Simulation summary

Formula & Case & Theory & Remark & Common logarithm of the fraction of sites occupied by the intact molecule at equilibrium at 250 °C, disregarding reactions \\
\hline
amorphous SiO2 with 4.1×10¹⁴ OH/cm² & (cyclopentadienyl)tris(dimethylamido)hafnium adsorbed, lateral cell area 1.45 nm², under 10 Pa of gas & transition-state theory on HSE06-D3(BJ)//r2SCAN+rVV10 & not checked against measurements; one patch of a glass that a learned potential made; the slab has a lower form & -4.2 \\